Co2Fe4SiGe (No. 115) by PBEsol+DMFT -> computed E_g 0.0 eV